{"compound": "orthorhombic ordered W0.8Mo0.2C", "space_group": "No. 38", "method": "LDA", "formation energy [eV/atom]": -0.24}
{"compound": "monoclinic Sc8S5O7", "space_group": "No. 5", "method": "vdW-DF-cx", "remark": "doubtful: it includes the strain energy of another functional's geometry", "formation energy [eV/atom]": -2.89}
{"compound": "monoclinic ordered Ba0.5Sr0.5CO3", "space_group": "No. 6", "method": "LDA", "formation energy [eV/atom]": -2.62}
{"compound": "monoclinic Sn4AsSbBr2", "space_group": "No. 10", "method": "HSE06", "formation energy [eV/atom]": -0.24}
{"compound": "monoclinic La2AuZnAg2", "space_group": "No. 8", "method": "r2SCAN", "formation energy [eV/atom]": -0.50}
{"compound": "TiMoZnAl", "space_group": "Pmmm", "method": "LDA", "remark": "doubtful: it includes the strain energy of another functional's geometry", "formation energy [eV/atom]": -0.26}
{"compound": "rhombohedral Hf2PdAl3", "space_group": "No. 166", "method": "HSE06", "remark": "doubtful: it includes the strain energy of another functional's geometry", "formation energy [eV/atom]": -0.71}
{"compound": "hexagonal AuZnGa", "space_group": "No. 189", "method": "HSE06", "remark": "doubtful: it includes the strain energy of another functional's geometry", "formation energy [eV/atom]": -0.16}
{"compound": "orthorhombic Ti4CuAg", "space_group": "No. 65", "method": "r2SCAN+rVV10", "formation energy [eV/atom]": -0.07}
{"compound": "tetragonal ordered InAs0.8Sb0.2", "space_group": "No. 119", "method": "WC", "remark": "doubtful: it includes the strain energy of another functional's geometry", "formation energy [eV/atom]": -0.18}
{"compound": "Ba2OsBiO6", "space_group": "R-3", "method": "r2SCAN", "remark": "not the ground state", "formation energy [eV/atom]": -2.05}
{"compound": "orthorhombic H5NCl2", "space_group": "No. 44", "method": "LDA", "formation energy [eV/atom]": -0.82}
{"compound": "orthorhombic SnCd2Te3", "space_group": "No. 40", "method": "LDA", "remark": "doubtful: it includes the strain energy of another functional's geometry", "formation energy [eV/atom]": -0.26}
{"compound": "cubic Ba3AsCl3", "space_group": "No. 221", "method": "r2SCAN", "formation energy [eV/atom]": -2.36}
{"compound": "cubic ZrTaMo2", "space_group": "No. 225", "method": "r2SCAN", "formation energy [eV/atom]": -0.04}
{"compound": "TlHCl2", "space_group": "R-3m", "method": "RPA@r2SCAN", "formation energy [eV/atom]": -0.77}
{"compound": "rhombohedral LiYTe2", "space_group": "No. 166", "method": "r2SCAN-L", "formation energy [eV/atom]": -1.47}
{"compound": "trigonal ordered Hf1.5Zr0.5BiP", "space_group": "No. 156", "method": "PBEsol", "formation energy [eV/atom]": -0.93}
{"compound": "tetragonal ordered SrScIn0.25Ga0.75", "space_group": "No. 107", "method": "HSE06", "formation energy [eV/atom]": -0.43}
{"compound": "tetragonal CuAlSnS4", "space_group": "No. 82", "method": "MACE-MPA-0 (machine-learned potential)", "formation energy [eV/atom]": -0.61}
{"compound": "rhombohedral ordered Sn0.4Ge0.6", "space_group": "No. 160", "method": "PBEsol", "formation energy [eV/atom]": 0.04}
{"compound": "rhombohedral CdSnCl6", "space_group": "No. 148", "method": "TM", "formation energy [eV/atom]": -1.11}
{"compound": "rhombohedral ordered Mg0.25Cd0.25Zn0.5O", "space_group": "No. 160", "method": "r2SCAN", "formation energy [eV/atom]": -1.78}
{"compound": "rhombohedral ordered In0.2Ga0.8P", "space_group": "No. 160", "method": "PBEsol", "formation energy [eV/atom]": -0.35}
{"compound": "rhombohedral Ga3BP4", "space_group": "No. 160", "method": "PET-OMat-S (machine-learned potential)", "formation energy [eV/atom]": -0.24}
{"compound": "TiPS", "space_group": "Immm", "method": "r2SCAN+rVV10", "formation energy [eV/atom]": -1.27}
{"compound": "rhombohedral Nb2B", "space_group": "No. 160", "method": "SCAN", "remark": "doubtful: it includes the strain energy of another functional's geometry", "formation energy [eV/atom]": -0.24}
{"compound": "orthorhombic ordered Sn0.5Ge0.2Si0.3", "space_group": "No. 44", "method": "rSCAN", "remark": "doubtful: it includes the strain energy of another functional's geometry", "formation energy [eV/atom]": 0.14}
{"compound": "rhombohedral LaFeCo2", "space_group": "No. 166", "method": "SevenNet-0 (machine-learned potential)", "formation energy [eV/atom]": -0.05}
{"compound": "trigonal WHfTiO6", "space_group": "No. 149", "method": "PBEsol", "formation energy [eV/atom]": -2.70}
{"compound": "monoclinic HfTaVSi6", "space_group": "No. 3", "method": "WC", "formation energy [eV/atom]": -0.54}
{"compound": "monoclinic Na2CaHfTe4", "space_group": "No. 10", "method": "PBEsol", "formation energy [eV/atom]": -1.05}